First-principles data

orthorhombic Ga₂Se₃(130) (space group No. 44) by r2SCAN+rVV10 => IP 6.26 eV